Within DFT-LDA, AgMg2Ni (P4/mmm) is found to have a density of states within about 0.4 eV of the Fermi level of 0.410 states/eV per atom.